Calculated properties

Crystal & Space group & Theory & ΔE$_f$ [eV atom⁻¹] \\
\hline
Ga2AlB2As5 & Cm & DFT (PBEsol) & -0.1 \\